Task: estimate the HISS result for IrNiO4(001) surface (P2/c) (5.0 Å film).
Answer: largest spin moment on one atom 1.653 μB

Task: estimate the r2SCAN-L result for KNa2NiO2 (I4/mmm).
Answer: largest spin moment on one atom 0.778 μB

Q: What does DFT (PBEsol) give for Ruddlesden–Popper K2NiF4(001) surface (6.5 Å film) (remark: not the ground state)?
A: The largest spin moment on one atom is 1.645 μB.

Q: What does HSE06 hybrid DFT give for Co3CdN (Pm-3m) (remark: doubtful: the cells may be in different spin or electronic states, so their differences needn't come from the stated change)?
A: The largest spin moment on one atom is 1.454 μB.

Task: estimate the r2SCAN meta-GGA result for KH4MnO2Cl3 (P-1).
Answer: largest spin moment on one atom 4.404 μB

Q: What does rSCAN give for K2TlFeO4 (I-4) (remark: not the ground state)?
A: The largest spin moment on one atom is 3.900 μB.

Task: estimate the r2SCAN+SOC result for MnAgAl2(110) surface (P4/mmm) (3.9 Å film).
Answer: largest spin moment on one atom 3.777 μB and largest orbital moment on one atom, in size 0.006 μB

Q: What does r2SCAN+rVV10 give for Cs4RhO4 (C2/m)?
A: The largest spin moment on one atom is 1.460 μB.

Task: estimate the r2SCAN meta-GGA result for neutral antisite Co on the Zn sublattice (Co_Zn) (next to 8 Ti and 6 Zn) in Ti4CoZn3 (P4/mmm) (32-atom cell).
Answer: largest spin moment on one atom 1.688 μB

Q: What does HISS give for SrCo2O3 (Cmmm)?
A: The largest spin moment on one atom is 0.927 μB.

Task: estimate the Hartree-Fock result for a neutral H vacancy defect (Vac_H) (site 4 of 4) in ZnN2H4Te (P21) (32-atom cell) (remark: doubtful: differences from other cells or methods may come from unequal k-meshes, smearings or other settings).
Answer: largest spin moment on one atom 0.327 μB

Q: What does HSE06 hybrid DFT give for SrNiF4(010) surface (Cmc21) (14.3 Å film) (remark: not the ground state)?
A: The largest spin moment on one atom is 1.798 μB.

Task: estimate the HSE06 hybrid DFT result for a neutral Co vacancy defect (Vac_Co) in TaIrCo4 (F-43m) (24-atom cell).
Answer: largest spin moment on one atom 2.186 μB

Task: estimate the HISS result for IrCo3Ni2(11-20) surface (P3m1) (5.1 Å film) (remark: doubtful: the run may have ended in a false, metastable or unconverged electronic or spin state).
Answer: largest spin moment on one atom 2.225 μB

Q: What does r2SCAN+D3(BJ) give for a substitutional S impurity at the Br site (S_Br) in BaH5O3Br (P4/nmm) (1 in 4) (remark: doubtful)?
A: The largest spin moment on one atom is 0.861 μB.

Q: What does HSE06 hybrid DFT give for MgMn2Cl6 (C2/m) (remark: not the ground state)?
A: The largest spin moment on one atom is 4.612 μB.

Task: estimate the r2SCAN meta-GGA result for a substitutional Nb impurity at the Si site (Nb_Si) (site 1 of 2) in two-layer pseudowollastonite (CaSiO3) (C2/c) (1 in 6) (remark: doubtful: two programs disagree under PBEsol).
Answer: largest spin moment on one atom 0.443 μB

Q: What does r2SCAN+rVV10 give for As substituting for Se in LiHSe (Cc) (1 in 24) (remark: doubtful: the result may have an error that comes from the set-up or the analysis)?
A: The largest spin moment on one atom is 0.100 μB.

Q: What does r2SCAN meta-GGA give for a neutral Sc vacancy defect (Va_Sc) in ScZnVO4 (Imma) (28-atom cell) (remark: doubtful: differences from other cells or methods may come from unequal k-meshes, smearings or other settings)?
A: The largest spin moment on one atom is 1.025 μB.

Q: What does r2SCAN+rVV10 give for K3NiO2 (P41212)?
A: The largest spin moment on one atom is 0.845 μB.

Q: What does PBEsol+SOC give for a substitutional C impurity at the O site (C_O) (site 3 of 4) in TaVO5 (Pnma) (1 in 20) (remark: doubtful: differences from other cells or methods may come from unequal k-meshes, smearings or other settings)?
A: The largest spin moment on one atom is 0.649 μB.

Task: estimate the r2SCAN+rVV10 result for MnHg15S16 (I-43m).
Answer: largest spin moment on one atom 4.297 μB

Task: estimate the DFT (PBEsol) result for KFeMo2O8 (P-3m1).
Answer: largest spin moment on one atom 3.883 μB

Task: estimate the HSE06 hybrid DFT result for Si substituting for O (6-fold site) in KNbO3 (Amm2) (1 in 18) (remark: doubtful: differences from other cells or methods may come from unequal k-meshes, smearings or other settings).
Answer: largest spin moment on one atom 0.711 μB